Simulation summary

Formula  Space group  System  Method  Remark  Result
amorphous Al2O3/amorphous InGaZn4O7 heterostructure  -  model's only O atom bonded to two Zn and one Al in the amorphous Al2O3 in a stack  PBEsol on HSE06 geometries  atoms' shifts narrowly missed their lab check; one small model of the interface; includes this model's interface dipole  initial-state O 1s core-level shift relative to the mean line inside amorphous InGaZn4O7 -1.29 eV
hexagonal Ta2AlC  P6_3/mmc  H interstitial, additional low-energy H_i geometry, neighbours Ta ×3, Al ×3, C ×1, nearest perfect-lattice Ta site at 2.09 Å  r2SCAN+rVV10 on rescaled r2SCAN geometries  not checked against measurements  ΔE without ZPE vs. the lowest-energy r2SCAN site (H next to 3 Al and 2 Ta) 0.00 eV
pristine Ta(110)  -  ordered monolayer of the phosphonic acid C12H27O3P (R-PO(OH)2 → RPO3* + H2, R = dodecyl), coverage 3.72 molecules nm⁻², 2 per surface cell  optB88-vdW on rev-vdW-DF2 geometries  not checked against measurements; noisy by about 0.05 eV  work function of the surface without the monolayer 4.99 eV
gaseous BH2Ph  -  name: phenylborane  ωB97X-D3(BJ)  -  net Hirshfeld charge on the B atom 0.15 e; Hirshfeld charge of each terminal hydrogen attached directly to the central boron -0.07 e; Hirshfeld charge on the phenyl ligand -0.01 e
a free-standing (112) film of 8 cation layers cut from tetragonal (P42/nmc) Hf0.5Zr0.5O2  -  indexed on a 3.6 × 3.6 × 5.2 Å cell, Hf and Zr in alternate planes, with 3 × (O replaced by 2 F) on each face per 37 Å² cell  LDA on r2SCAN+rVV10 geometries  not checked against measurements; the film left that phase as it relaxed, and what it became depends on the search  excess energy normalised to surface area, averaged over both sides, taking the crystal and free HF and H2O at 0 K as zero -1.184 J/m2; energy with respect to the bulk monoclinic (P21/c) phase and isolated HF and H2O molecules at 0 K -254.1 meV per cation; absolute vacuum-level difference between the two surfaces 0.01 eV
Σ3 (110) twist grain boundary in rock-salt TiC  -  -  r²SCAN  -  radius of the largest empty sphere, measured to the nearest atom center 1.95 angstrom
first transition state in the aqueous cleavage of the Si-O bond of Si(OH)2-O in the ring Si(OH)2O(SiH2O)2 (a cluster model of strained SiO2) by HF2⁻  -  3 further explicit waters, etchant at 1 mol/L, associative path; at this point: Si-F forms  B3LYP-D4/C-PCM  -  Si-O bond distance (bond to the leaving group) 1.684 angstrom; imaginary frequency (absolute value) 147 cm^-1; Si-F distance (forming bond) 2.182 angstrom; ∠(incoming group···central atom–leaving group) 177 °
aqueous cleavage of the Sn-O bond of Sn(OH)3-OIn(OH)2(H2O) (a cluster model of an oxide of In, Ga, Zn or Sn, such as IGZO or ITO) by HF  -  3 additional explicit H₂O, etchant at 1 mol L⁻¹, path starting with binding of the new group at the metal center  ωB97M-V/C-PCM//B3LYP-D4  this method missed its lab check; includes the metal's uptake of water; the metal may hold too few waters; forms with a further bridge, which can be much lower, were left out  free energy of the pre-reaction complex with respect to the isolated reactants at 25 °C -88.3 kJ mol⁻¹; G(TS1) − G(separated reactants) for Sn–F formation at 25 °C -66.0 kJ mol⁻¹; free energy at 25 °C of the intermediate with the bond unbroken and a new non-aqua ligand on the metal centre, relative to the isolated reactants -139.1 kJ mol⁻¹; ΔG of TS2 vs. separated reactants (Sn–O cleavage, 25 °C) -82.2 kJ mol⁻¹; Gibbs energy ΔG of the post-reactive complex relative to the reactants at infinite separation (25 °C) -81.6 kJ mol⁻¹